Calculated properties

Compound; Space group; Functional; ρλ figure of merit for c-axis transport [10⁻¹⁶ Ω m²]
TiNiSn; P63/mmc; DFT (r2SCAN); 4.105